DFT results

When orthorhombic Hg3InAs3Se9 in I222 is calculated with r²SCAN+rVV10, the density is 5.60 g/cm^3, the energy above the convex hull of competing phases is 42 meV/atom and the cohesive energy (E_coh) is 2.61 eV atom⁻¹.

We ran r²SCAN on hexagonal AlTe in P6_3/mmc and found that its density is 3.92 g/cm^3, its energy above the convex hull of competing phases is -3 meV/atom and its cohesive energy (E_coh) is 3.40 eV atom⁻¹.